DFT results

[r2SCAN+rVV10] α-cristobalite SiO2(101) with 4.9 single silanols per nm², band of the N-C stretch of CH2 bonded to C and N (mixed with the N-C stretch of CH3 bonded to N; skeletal bend at Hf bonded to three N and two O; the higher in wavenumber of 2 such; one mode per cell) at the reacting site after the step O-H* + Hf(NEtMe)4 → O-Hf(NEtMe)3* + HNEtMe, 1.6 nm² cell (remark: such values missed their lab check in r2SCAN+rVV10; the product may have lower forms): harmonic vibrational frequency = 1172 cm^-1
[ωB97X-D3(BJ)] gaseous IrO2⁺, singlet, cation of: iridium dioxide: mode 1 harmonic frequency (3 modes sorted low to high) = 164 cm^-1, mode 2 harmonic frequency (3 modes sorted low to high) = 1070 cm^-1, mode 3 harmonic frequency (3 modes sorted low to high) = 1115 cm^-1